DFT results

InAl3Sb4 (P-43m) was studied in full matrix elements in PBEsol, on HSE06's bands, where its full-matrix-element electron mobility equals 690 cm²/Vs.

Zn2VN3 (Cmc2_1) was studied in full matrix elements in PBEsol, on HSE06's bands, where its full-matrix-element electron mobility equals 120 cm²/Vs.

Within full matrix elements in PBEsol, on HSE06's bands, chalcopyrite BeSnP2 (carriers: electrons) is found to have a full-matrix-element electron mobility of 310 cm²/Vs.

Th2CO2 (P-3m1) (carriers: both) was studied in full matrix elements in PBEsol, on HSE06's bands, where its full-matrix-element electron mobility equals 90 cm²/Vs and its hole mobility calculated with full matrix elements equals 7 cm²/Vs.

Within full matrix elements in PBEsol, on HSE06's bands, GeBr2Cl2 (F-43m) (carriers: electrons) is found to have a full-matrix-element electron mobility of 73 cm²/Vs.

Within full matrix elements in PBEsol, on HSE06's bands, Rb2PbO3 (Cmc2_1) (carriers: electrons) is found to have a full-matrix-element electron mobility of 35 cm²/Vs.

Within full matrix elements in PBEsol, on HSE06's bands, CaBiSbO6 (P312) (carriers: electrons) is found to have a full-matrix-element electron mobility of 83 cm²/Vs.

Within full matrix elements in PBEsol, on HSE06's bands, CdI2-type germanium disulfide (carriers: electrons) is found to have a full-matrix-element electron mobility of 130 cm²/Vs.

Ag2AlBSe4 (I-4) was studied in full matrix elements in PBEsol, on HSE06's bands, where its full-matrix-element electron mobility equals 640 cm²/Vs.

Within full matrix elements in PBEsol, on HSE06's bands, Ba2AuBi (Fm-3m) (carriers: electrons) is found to have a full-matrix-element electron mobility of 580 cm²/Vs.

Within full matrix elements in PBEsol, on HSE06's bands, BaAg2O2 (I4_1/amd) (carriers: electrons) is found to have a full-matrix-element electron mobility of 14 cm²/Vs.

Within full matrix elements in PBEsol, on HSE06's bands, In2GaAlSe4 (P3m1) (carriers: electrons) is found to have a full-matrix-element electron mobility of 530 cm²/Vs.

wurtzite beryllium telluride (carriers: electrons) was studied in full matrix elements in PBEsol, on HSE06's bands, where its full-matrix-element electron mobility equals 210 cm²/Vs.

WMoSe4 (P-6m2) (carriers: electrons) was studied in full matrix elements in PBEsol, on HSE06's bands, where its full-matrix-element electron mobility equals 350 cm²/Vs.